Calculated properties

With rSCAN, we obtain for fcc titanium an electronic density of states near the Fermi level (within about 0.4 eV) of 1.515 states/eV per atom.
Calculations on AlB7P8 (#44) (under 1 GPa) with GFN1-xTB (tight binding) yield an electronic density of states near the Fermi level (within about 0.4 eV) of 0.107 states/eV per atom.